DFT results

- F6SnZr (space group No. 67): r2SCAN+rVV10 hole effective mass along the b axis 1.1 m0, hole mass parallel to the c-axis 1.4 m0, hole effective mass along the a axis 9.0 m0
- GaLuSe2 (space group No. 166): r2SCAN+rVV10 hole effective mass in the ab plane 0.26 m0, hole mass parallel to the c-axis 0.15 m0
- AgCaO8S2 (space group No. 2): r²SCAN hole effective mass at 7° from the normal to the ab plane 9.1 m0, valence-band hole effective mass at an angle of 7° to a 12 m0, hole effective mass mh* at 10° from the b* axis 36 m0
- C2H8MnN10 (space group No. 4): r2SCAN+rVV10 valence-band hole effective mass at an angle of 5° to a 5.8 m0, hole effective mass at 5° from the normal to the ab plane 11 m0, hole effective mass along the b axis 16 m0